Ru₂Al₃ [I4/mmm, no. 139], Ni_Al, 4e sublattice of Al by PBEsol + defect scattering theory (remark: not checked against measurements; it's magnetic in only some functionals) → Tr(Δρ0)/(3c) (c → 0) 39.9 μΩ cm per at.%
densified amorphous SiO₂ network, one Kr atom, solute at rest in its lowest-energy site in one amorphous cell, centred 2.95 Å from the nearest atom of the solute-free host, minimum solute–host separation r(Kr–O) = 3.03 Å by r2SCAN+rVV10 (remark: the glass is a bond-switching model) → highest harmonic frequency of the guest (host atoms fixed) 110 1/cm, 2nd highest harmonic frequency of the guest (host atoms fixed) 80 1/cm, harmonic vibrational frequency of the guest's 3rd highest mode with the glass atoms frozen 50 1/cm